Calculated properties

crystal; symmetry; system; theory; remark; result
Pb2ZnSeTe2; P-3m1; -; DFT (LDA); doubtful; density of states N(E) averaged over approximately E_F ± 0.2 eV 0.042 states/eV per atom
MoRu2Al; Fm-3m, no. 225; cell parameters taken from NbRu2Al; optB88-vdW; -; "density of states N(E) averaged over approximately E_F ± 0.2 eV 1.047 states/eV per atom; average Fermi velocity 2.233 10⁵ m/s; Voigt–Reuss–Hill shear modulus 60.73 GPa; polycrystalline Young's modulus (Hill) 166.2 GPa; stiffness matrix element C11 257.1 GPa; stiffness matrix element C12 186.1 GPa"